According to HSEsol, a (010)-oriented surface of GaAl2PSb2 in Cm (d_slab = 10.5 Å) has a computed VBM–CBM gap of 1.23 eV.

At the r2SCAN+rVV10 level, a neutral titanium-on-nickel antisite defect (site 1 of 3) in TiNi7 in P-6m2 (24-atom cell, Ni-rich growth conditions) (remark: doubtful: it includes the strain energy of another functional's geometry) shows an E_form of -1.12 eV.

At the r2SCAN+rVV10 level, the neutral titanium vacancy in TiCo2Ni in P4/mmm (supercell size: 32 atoms) (remark: doubtful) shows a DOS within ~0.4 eV of E_F of 0.599 states/eV per atom, a spin polarization P close to the Fermi level of -82.93 %, a total spin moment per cell of 18.02 Bohr magnetons and a maximum spin magnetic moment on a single atom of 1.608 Bohr magnetons.

At the r2SCAN+D3(BJ) level, Ti2TaSi6 in C222 shows a DOS within ~0.4 eV of E_F of 0.282 states/eV per atom.

According to HLE17, the (001) surface of BaAg2GeS4 in I222 (11.9 Å film) has a computed VBM–CBM gap of 2.14 eV. Measurements on bulk BaAg2GeS4 (tetragonal, I-42m) find a band gap of 2.12 eV.

At the vdW-DF level, the neutral lanthanum vacancy in LaYSc2O6 in Pmn2_1 (relative to the pure elements, supercell of 40 atoms) (remark: doubtful: it includes the strain energy of another functional's geometry) shows an E_form of 12.28 eV.

According to DFT-LDA, W substituting for Ag (5-fold site) in Ag6GeSO8 in I41/amd (1 in 12) (remark: doubtful: it includes the strain energy of another functional's geometry) has an energy of substitution of 0.35 eV.

According to r²SCAN, Nb12Al3Sn in Pmmm has a unit-cell parameter a of 5.213 angstrom, a unit-cell edge length b of 5.233 angstrom and a unit-cell edge length c of 10.40 angstrom.

At the HSE level, Cl substituting for C (next to 3 Mo and 3 Zr) in Zr2Mo2C3 in P-1 (1 in 15) shows an energy of substitution of 2.81 eV.

According to HSE, a (110)-oriented surface of MnPtCuAl in F-43m (d_slab = 4.2 Å) (remark: doubtful: it includes the strain energy of another functional's geometry) has a surface energy σ of 1.30 J/m².

According to TASK, ordered CdS0.5Se0.5 in R3m has a computed largest energy gap near the Fermi level of 2.057 eV and a computed E_gap (HOMO-LUMO) of 2.057 eV.

According to HSE, a (010)-oriented surface of Mg2TaN3 in C2/m (d_slab = 4.6 Å) (remark: doubtful: it includes the strain energy of another functional's geometry) has a surface energy σ of 3.77 J/m².

According to DFT-LDA, Nb5VMo6Si4 in C2 (remark: doubtful: it includes the strain energy of another functional's geometry) has an enthalpy of formation of -0.43 eV atom⁻¹.

At the AM05 level, Fe2Al3Si in Fd-3m (remark: doubtful: it includes the strain energy of another functional's geometry) shows an enthalpy of formation of -0.48 eV atom⁻¹.

According to SCAN, N substituting for O (site 1 of 2) in Ba2SrO3 in Fddd (1 in 12) has a total spin moment per cell of 1.001 Bohr magnetons.

According to BEEF-vdW, a (010)-oriented surface of Mg2Y3Au3Zn in Amm2 (d_slab = 6.5 Å) has a computed VBM–CBM gap of 0.00 eV.

According to vdW-DF-C09, a (110)-oriented surface of AgCu2 in I4/mmm (d_slab = 7.7 Å) has a DOS within ~0.2 eV of E_F of 0.315 states/eV per atom.

At the GGA-PBEsol level, a sodium-for-niobium substitution in rock-salt columbium carbide in Fm-3m (1/16 substitution) shows a DOS within ~0.4 eV of E_F of 0.353 states/eV per atom.

At the r²SCAN level, an indium-for-carbon substitution (site 3 of 3) in disilver carbonate in P-6 (1/6 substitution) shows a total spin moment per cell of 1 Bohr magnetons and a maximum spin magnetic moment on a single atom of 0.073 Bohr magnetons.

According to MACE-MPA-0 (machine-learned potential), tetragonal strontium hafnium oxide in I4/mcm has an average volume per atom of 13.9 Å³ per atom.

According to HSE12s+SOC, a (110)-oriented surface of LaSc2Al3 in P4/mmm (d_slab = 7.3 Å) has an E_vac − E_F of 3.62 eV.

According to PET-MAD-S 1.6 (machine-learned potential), an indium-for-magnesium substitution (site 1 of 3) in SrMg6Ga2 in P4/mmm (1/24 substitution) has an energy of substitution of -0.55 eV.

At the DFT-LDA level, Ag4ZnCdGe2Se6Te2 in Pm shows a DOS within ~0.4 eV of E_F of 0.297 states/eV per atom.

According to DFT-LDA, a (110)-oriented surface of MgY2Sc in P4/mmm (d_slab = 12.4 Å) (remark: doubtful: it includes the strain energy of another functional's geometry) has a surface energy σ of 1.05 J/m².